{"formula": "wurtzite AlN", "sg": "P63mc", "case": "C on N's site next to Hf on Al's site, charge +1, spin 1/2, about C3v symmetry, nucleus: Al with 3 N at 1.87 to 1.89 Å and 1 C at 1.97 Å, 1.97 Å from the atom with the most spin, mean of 3 alike", "xc": "DD-PBE0 on HSE06 geometries", "remark": "the isotropic part lacks core polarization", "isotropic component of the aluminum-27 hyperfine interaction [MHz]": -23.4, "b(²⁷Al) = (A_∥ − A_iso)/2 [MHz]": 1.85}
{"formula": "theta-Al2O3", "sg": "C2/m", "case": "vacancy of Al next to interstitial H, charge 0, spin 1, on the Al site with 4 O at a mean 1.77 Å, about C1 symmetry, nucleus: Al with 4 O at 1.75 to 1.80 Å, 3.4 Å from the atom with the most spin", "xc": "r2SCAN on HSE06 geometries", "remark": "the isotropic part lacks core polarization", "isotropic component of the aluminum-27 hyperfine interaction [MHz]": -8.03, "b(²⁷Al) = (A_∥ − A_iso)/2 [MHz]": -0.30}